Computed values

crystal & space group & case & method & remark & result \\
\hline
zinc-blende GeSi & - & phosphorus atom occupying a silicon lattice site (PSi), ordered host, defect in charge state +1, excluding free-carrier scattering & PBEsol (partly with r2SCAN force constants) + T-matrix and Boltzmann transport & the same calculation in r2SCAN missed its lab check on dopants that give free carriers; the real, disordered material conducts heat much less well & κ_L at 300 K with 1 × 10¹⁷ defects/cm³ 109 W/m-K; lattice component of the thermal conductivity at 300 K with 1 × 10¹⁸ defects per cm³ 109 W/m-K; phonon thermal conductivity at 300 K and a defect density of 1 × 10¹⁹ cm⁻³ 108 W/m-K; lattice heat conductivity for 1 × 10²⁰ defects per cubic centimetre at 300 K 99.6 W/m-K; lattice thermal conductivity at 300 K for a defect concentration of 1 × 10²¹ cm⁻³ 67.3 W/m-K \\
m-ZrO₂ (space group P21/c) with substitutional Gd at 12.5% of cation sites and F at 6.25% of anion sites & - & zero pressure, one Zr₂₈Gd₄O₆₀F₄ SQS & DFT-HSE06 & not checked against measurements & ε_∞ (mean) 4.31 \\
gas-phase reaction ZnMeF → ZnF + Me & - & - & PBE0-D3(BJ) & - & d(Zn-C) to the leaving ligand in the reactant 1.899 Å; sum of Wiberg-Mayer bond orders to the leaving ligand 0.71; relaxed force constant of the breaking bond 249 N/m; net charge on the dissociating ligand in the undissociated reactant from Bader analysis -0.30 e; electronic dissociation energy to unrelaxed fragments 356 kJ/mol \\
Rh & Fm-3m & under a constant hydrostatic tension of 2 GPa, in tension along [111], other stresses relaxed, stress and strain counted from the hydrostatic state & DFT-r2SCAN & run without spin, though a magnetic state lies lower at the highest stress; past the first instability in r2SCAN & dilatation at 25% applied strain in tension 17.1 % \\
zirconium mononitride & Fm3̄m & free-standing 0.46 nm thick (100) film, thickness of 2 atomic planes & PBEsol on rescaled r2SCAN geometries & - & density of states at the Fermi level 0.488 states/(eV atom) \\
net ALD reaction PtF₆(g) + 5/2 SiH₃N(CH₃)₂(g) → PtSi(s) + 5/2 H₂(g) + 5/2 HN(CH₃)₂(g) + 3/2 SiF₄(g) & - & - & rev-vdW-DF2 & this method missed its lab check, putting depositions too far uphill & ZPE-uncorrected reaction energy (electronic energies only) -17.13 eV; ΔG at 200 °C with each gas at 1 bar -18.55 eV; ΔG at 300 °C with each gas at 1 bar -18.86 eV; ΔG at 400 °C with each gas at 1 bar -19.17 eV \\
low-density amorphous InGaZnO₄ (4.75 g/cm³) & - & In atom (bonded to 5 O; 2.86 Å from the defect) at an O vacancy (charge +2; the missing O was bonded to 1 In, 1 Ga and 2 Zn; nearest metals Zn at 2.0 Å, Ga at 2.1 Å, Zn at 2.1 Å, In at 2.9 Å and Zn at 3.1 Å) & HSE06 on r2SCAN geometries & such values missed their lab check, which had only other elements; a learned potential made the glass & quadrupole coupling constant C_Q of ¹¹⁵In -318 MHz \\
layered hexagonal Al₀.₇₅Sc₀.₂₅N doped with 8.33 cat% B, held flat & - & Al₃₂Sc₁₂B₄N₄₈ SQS supercell, one configuration, coherent with wurtzite (0001) at +2% biaxial strain & r2SCAN+rVV10 & not checked against measurements & energy above the wurtzite film 142.4 meV per formula unit \\
Mo monomer on W(110) with a quarter of the first-layer atoms replaced by Sn & - & - & RPBE & not checked against measurements; the added element's arrangement is assumed & ΔE_hop, easy direction 1.768 eV; surface exchange barrier 1.841 eV \\
Si(100)-(2×1), with one F on each dimer atom & - & etch step (*Si)2(*SiF)SiF + HF(g) → (*Si)(*SiF)SiF2 + *SiH (HF breaking the Si-Si back bond; doped with As; As in place of a subsurface Si, two bonds from the site), 1.18 nm² cell & r2SCAN+rVV10 & a state is metallic, and so sensitive to the k-mesh & Si-F distance at the transition state (a bond that the reaction forms) 1.88 Å; Si-H distance at the transition state (a bond that the reaction forms) 1.95 Å; scissile F–H bond length in the transition structure 1.06 Å; TS bond distance of the Si–Si bond cleaved in the reaction 2.78 Å; transition-state imaginary frequency ν‡ (lower limit) 449 1/cm \\
gas-phase dissociation InCp → In + Cp & - & - & CCSD(T)//ωB97X-D3(BJ) & not checked against measurements & 0 K bond dissociation energy 3.24 eV \\
model 2 of an O vacancy with added 2 F near the a-SiO₂/a-InGaZnO₄ interface & - & 0.5 Å into the a-InGaZnO₄ from interface 1 & DFT-HSE06 & one site in one model; includes a wider rearrangement of the stack; a lower structure may be missing; not checked against measurements & E_b relative to 2 free F atoms (positive if bound), E_F at the VBM of a-InGaZnO₄ 4.90 eV; binding energy of 2 F relative to free atoms (positive = bound), with the Fermi level at midgap of amorphous InGaZnO₄ 7.53 eV; total detachment energy of 2 F to free atoms, Fermi level at the conduction band edge of amorphous InGaZnO₄ 10.15 eV \\